crystal; symmetry; system; functional; remark; result
wurtz-stannite Cu₂HgSiSe₄; -; holes; r2SCAN + SOC; The undoped crystal's own electrons and holes change the coefficient by 10 μV/K or more up to 10¹⁹ per cm³ at 600 K and up to 10²⁰ at 900 K, and the second set's often at heavier doping and lower temperature too. Those values, of which some even have their sign reversed, hang on the gap, and on giving electrons and holes the same relaxation time. r2SCAN usually makes a gap too narrow. HSE06 gives these bands a gap of 1.01 eV; "Seebeck coefficient S at T = 300 K and doping concentration 1e+18 cm⁻³ 488 μV K⁻¹; Seebeck coefficient S at T = 300 K and doping concentration 1e+19 cm⁻³ 301 μV K⁻¹; Seebeck coefficient S at T = 300 K and doping concentration 1e+20 cm⁻³ 156 μV K⁻¹; Seebeck coefficient S at T = 300 K and doping concentration 1e+21 cm⁻³ 65 μV K⁻¹"
Cu2HgSnSe3S; Cm; holes; r2SCAN + SOC; The undoped crystal's own electrons and holes change the coefficient by 10 μV/K or more up to 10¹⁹ per cm³ at 300 K, up to 10²⁰ at 600 K and up to 10²⁰ at 900 K, and the second set's often at heavier doping and lower temperature too. Those values, of which some even have their sign reversed, hang on the gap, and on giving electrons and holes the same relaxation time. r2SCAN can close a real gap. HSE06 gives these bands a gap of 0.40 eV; "Seebeck coefficient S at T = 300 K and doping concentration 1e+18 cm⁻³ -44 μV K⁻¹; Seebeck coefficient S at T = 300 K and doping concentration 1e+19 cm⁻³ 98 μV K⁻¹; Seebeck coefficient S at T = 300 K and doping concentration 1e+20 cm⁻³ 174 μV K⁻¹; Seebeck coefficient S at T = 300 K and doping concentration 1e+21 cm⁻³ 63 μV K⁻¹"
BiInF6; R-3; electrons; r2SCAN + SOC; -; "Seebeck coefficient S at T = 300 K and doping concentration 1e+18 cm⁻³ -634 μV K⁻¹; Seebeck coefficient S at T = 300 K and doping concentration 1e+19 cm⁻³ -437 μV K⁻¹; Seebeck coefficient S at T = 300 K and doping concentration 1e+20 cm⁻³ -244 μV K⁻¹; Seebeck coefficient S at T = 300 K and doping concentration 1e+21 cm⁻³ -87 μV K⁻¹"
TaNb₃V₄O₂₀; Pm, monoclinic; electron carriers; r2SCAN + SOC; -; "Seebeck coefficient S at T = 300 K and doping concentration 1e+18 cm⁻³ -503 μV K⁻¹; Seebeck coefficient S at T = 300 K and doping concentration 1e+19 cm⁻³ -310 μV K⁻¹; Seebeck coefficient S at T = 300 K and doping concentration 1e+20 cm⁻³ -143 μV K⁻¹; Seebeck coefficient S at T = 300 K and doping concentration 1e+21 cm⁻³ -41 μV K⁻¹"
Cs₂Te₂; Pbam, orthorhombic; electron carriers; HSE06 + SOC; -; "Seebeck coefficient S at T = 300 K and doping concentration 1e+18 cm⁻³ -586 μV K⁻¹; Seebeck coefficient S at T = 300 K and doping concentration 1e+19 cm⁻³ -389 μV K⁻¹; Seebeck coefficient S at T = 300 K and doping concentration 1e+20 cm⁻³ -201 μV K⁻¹; Seebeck coefficient S at T = 300 K and doping concentration 1e+21 cm⁻³ -55 μV K⁻¹"
Zn(AsF6)F; Imma; electrons; r2SCAN + SOC; -; "Seebeck coefficient S at T = 300 K and doping concentration 1e+18 cm⁻³ -450 μV K⁻¹; Seebeck coefficient S at T = 300 K and doping concentration 1e+19 cm⁻³ -256 μV K⁻¹; Seebeck coefficient S at T = 300 K and doping concentration 1e+20 cm⁻³ -94 μV K⁻¹; Seebeck coefficient S at T = 300 K and doping concentration 1e+21 cm⁻³ -23 μV K⁻¹"
Ba₂YInTe₅; Cmc2₁, orthorhombic; electron carriers; r2SCAN + SOC; The undoped crystal's own electrons and holes change the coefficient by 10 μV/K or more up to 10¹⁸ per cm³ at 900 K, and the second set's often at heavier doping and lower temperature too. Those values hang on the gap, and on giving electrons and holes the same relaxation time. r2SCAN usually makes a gap too narrow. HSE06 gives these bands a gap of 1.14 eV; "Seebeck coefficient S at T = 300 K and doping concentration 1e+18 cm⁻³ -359 μV K⁻¹; Seebeck coefficient S at T = 300 K and doping concentration 1e+19 cm⁻³ -180 μV K⁻¹; Seebeck coefficient S at T = 300 K and doping concentration 1e+20 cm⁻³ -65 μV K⁻¹"
Mg2HgTe3; Cc; electrons; r2SCAN + SOC; -; "Seebeck coefficient S at T = 300 K and doping concentration 1e+18 cm⁻³ -270 μV K⁻¹; Seebeck coefficient S at T = 300 K and doping concentration 1e+19 cm⁻³ -106 μV K⁻¹; Seebeck coefficient S at T = 300 K and doping concentration 1e+20 cm⁻³ -43 μV K⁻¹"
grossite CaAl₄O₇; -; electron carriers; HSE06 + SOC; -; "Seebeck coefficient S at T = 300 K and doping concentration 1e+18 cm⁻³ -392 μV K⁻¹; Seebeck coefficient S at T = 300 K and doping concentration 1e+19 cm⁻³ -202 μV K⁻¹; Seebeck coefficient S at T = 300 K and doping concentration 1e+20 cm⁻³ -62 μV K⁻¹"
CsK₂Sc(PO₄)₂; P-3m1, trigonal; electron carriers; HSE06 + SOC; -; "Seebeck coefficient S at T = 300 K and doping concentration 1e+18 cm⁻³ -528 μV K⁻¹; Seebeck coefficient S at T = 300 K and doping concentration 1e+19 cm⁻³ -332 μV K⁻¹; Seebeck coefficient S at T = 300 K and doping concentration 1e+20 cm⁻³ -153 μV K⁻¹; Seebeck coefficient S at T = 300 K and doping concentration 1e+21 cm⁻³ -46 μV K⁻¹"
In₂GeSe₄; C2/m, monoclinic; electron carriers; HSE06 + SOC; -; "Seebeck coefficient S at T = 300 K and doping concentration 1e+18 cm⁻³ -437 μV K⁻¹; Seebeck coefficient S at T = 300 K and doping concentration 1e+19 cm⁻³ -250 μV K⁻¹; Seebeck coefficient S at T = 300 K and doping concentration 1e+20 cm⁻³ -106 μV K⁻¹; Seebeck coefficient S at T = 300 K and doping concentration 1e+21 cm⁻³ -28 μV K⁻¹"
Ba₄PdO₆; R-3c, rhombohedral; holes; HSE06 + SOC; -; "Seebeck coefficient S at T = 300 K and doping concentration 1e+18 cm⁻³ 534 μV K⁻¹; Seebeck coefficient S at T = 300 K and doping concentration 1e+19 cm⁻³ 337 μV K⁻¹; Seebeck coefficient S at T = 300 K and doping concentration 1e+20 cm⁻³ 154 μV K⁻¹; Seebeck coefficient S at T = 300 K and doping concentration 1e+21 cm⁻³ 53 μV K⁻¹"
RhB; P63/mmc; holes; r2SCAN + SOC; The undoped crystal's own electrons and holes change the coefficient by 10 μV/K or more up to 10²¹ per cm³ at 300 K, up to 10²¹ at 600 K and up to 10²¹ at 900 K, and the second set's often at heavier doping and lower temperature too. Those values hang on the overlap, and on giving electrons and holes the same relaxation time. r2SCAN can close a real gap. HSE06 gives these bands no gap; "Seebeck coefficient S at T = 300 K and doping concentration 1e+18 cm⁻³ 0 μV K⁻¹; Seebeck coefficient S at T = 300 K and doping concentration 1e+19 cm⁻³ 0 μV K⁻¹; Seebeck coefficient S at T = 300 K and doping concentration 1e+20 cm⁻³ 0 μV K⁻¹; Seebeck coefficient S at T = 300 K and doping concentration 1e+21 cm⁻³ 0 μV K⁻¹"
Sr₂TeF₂; I4/mmm, tetragonal; holes; HSE06 + SOC; -; "Seebeck coefficient S at T = 300 K and doping concentration 1e+18 cm⁻³ 670 μV K⁻¹; Seebeck coefficient S at T = 300 K and doping concentration 1e+19 cm⁻³ 472 μV K⁻¹; Seebeck coefficient S at T = 300 K and doping concentration 1e+20 cm⁻³ 274 μV K⁻¹; Seebeck coefficient S at T = 300 K and doping concentration 1e+21 cm⁻³ 93 μV K⁻¹"
Bi₄GeSe₇; P-3m1, trigonal; holes; r2SCAN + SOC; The undoped crystal's own electrons and holes change the coefficient by 10 μV/K or more up to 10¹⁸ per cm³ at 300 K, up to 10¹⁹ at 600 K and up to 10²⁰ at 900 K, and the second set's often at heavier doping and lower temperature too. Those values, of which some even have their sign reversed, hang on the gap, and on giving electrons and holes the same relaxation time. r2SCAN usually makes a gap too narrow. HSE06 gives these bands a gap of 0.23 eV; "Seebeck coefficient S at T = 300 K and doping concentration 1e+18 cm⁻³ 279 μV K⁻¹; Seebeck coefficient S at T = 300 K and doping concentration 1e+19 cm⁻³ 183 μV K⁻¹; Seebeck coefficient S at T = 300 K and doping concentration 1e+20 cm⁻³ 140 μV K⁻¹; Seebeck coefficient S at T = 300 K and doping concentration 1e+21 cm⁻³ 50 μV K⁻¹"
GaAl₂Sb₃; Cc, monoclinic; electron carriers; HSE06 + SOC; -; "Seebeck coefficient S at T = 300 K and doping concentration 1e+18 cm⁻³ -544 μV K⁻¹; Seebeck coefficient S at T = 300 K and doping concentration 1e+19 cm⁻³ -348 μV K⁻¹; Seebeck coefficient S at T = 300 K and doping concentration 1e+20 cm⁻³ -166 μV K⁻¹; Seebeck coefficient S at T = 300 K and doping concentration 1e+21 cm⁻³ -49 μV K⁻¹"
Li₂Ti₃O₇; P2₁/m, monoclinic; holes; HSE06 + SOC; The holes are so heavy that they may hop rather than move in bands, which the calculation assumes; "Seebeck coefficient S at T = 300 K and doping concentration 1e+18 cm⁻³ 765 μV K⁻¹; Seebeck coefficient S at T = 300 K and doping concentration 1e+19 cm⁻³ 567 μV K⁻¹; Seebeck coefficient S at T = 300 K and doping concentration 1e+20 cm⁻³ 370 μV K⁻¹; Seebeck coefficient S at T = 300 K and doping concentration 1e+21 cm⁻³ 180 μV K⁻¹"
Ba₃In₂O₅Te; P4/mmm, tetragonal; holes; HSE06 + SOC; -; "Seebeck coefficient S at T = 300 K and doping concentration 1e+18 cm⁻³ 486 μV K⁻¹; Seebeck coefficient S at T = 300 K and doping concentration 1e+19 cm⁻³ 288 μV K⁻¹; Seebeck coefficient S at T = 300 K and doping concentration 1e+20 cm⁻³ 102 μV K⁻¹; Seebeck coefficient S at T = 300 K and doping concentration 1e+21 cm⁻³ 73 μV K⁻¹"
cubic perovskite SrSnO₃; -; holes; HSE06 + SOC; -; "Seebeck coefficient S at T = 300 K and doping concentration 1e+18 cm⁻³ 714 μV K⁻¹; Seebeck coefficient S at T = 300 K and doping concentration 1e+19 cm⁻³ 516 μV K⁻¹; Seebeck coefficient S at T = 300 K and doping concentration 1e+20 cm⁻³ 321 μV K⁻¹; Seebeck coefficient S at T = 300 K and doping concentration 1e+21 cm⁻³ 142 μV K⁻¹"
Ba₃Ta₂O₈; R-3m, rhombohedral; electron carriers; HSE06 + SOC; -; "Seebeck coefficient S at T = 300 K and doping concentration 1e+18 cm⁻³ -386 μV K⁻¹; Seebeck coefficient S at T = 300 K and doping concentration 1e+19 cm⁻³ -197 μV K⁻¹; Seebeck coefficient S at T = 300 K and doping concentration 1e+20 cm⁻³ -61 μV K⁻¹"
Te4O9; R-3; electrons; HSE06 + SOC; -; "Seebeck coefficient S at T = 300 K and doping concentration 1e+18 cm⁻³ -508 μV K⁻¹; Seebeck coefficient S at T = 300 K and doping concentration 1e+19 cm⁻³ -312 μV K⁻¹; Seebeck coefficient S at T = 300 K and doping concentration 1e+20 cm⁻³ -133 μV K⁻¹; Seebeck coefficient S at T = 300 K and doping concentration 1e+21 cm⁻³ -36 μV K⁻¹"
half-Heusler HfPdSn; -; electron carriers; HSE06 + SOC; -; "Seebeck coefficient S at T = 300 K and doping concentration 1e+18 cm⁻³ -520 μV K⁻¹; Seebeck coefficient S at T = 300 K and doping concentration 1e+19 cm⁻³ -324 μV K⁻¹; Seebeck coefficient S at T = 300 K and doping concentration 1e+20 cm⁻³ -144 μV K⁻¹; Seebeck coefficient S at T = 300 K and doping concentration 1e+21 cm⁻³ -38 μV K⁻¹"
HgCd4Te5; R3m; electrons; HSE06 + SOC; -; "Seebeck coefficient S at T = 300 K and doping concentration 1e+18 cm⁻³ -172 μV K⁻¹; Seebeck coefficient S at T = 300 K and doping concentration 1e+19 cm⁻³ -55 μV K⁻¹"
tilasite (CaMg(AsO₄)F); -; holes; r2SCAN + SOC; The holes are so heavy that they may hop rather than move in bands, which the calculation assumes; "Seebeck coefficient S at T = 300 K and doping concentration 1e+18 cm⁻³ 740 μV K⁻¹; Seebeck coefficient S at T = 300 K and doping concentration 1e+19 cm⁻³ 543 μV K⁻¹; Seebeck coefficient S at T = 300 K and doping concentration 1e+20 cm⁻³ 349 μV K⁻¹; Seebeck coefficient S at T = 300 K and doping concentration 1e+21 cm⁻³ 184 μV K⁻¹"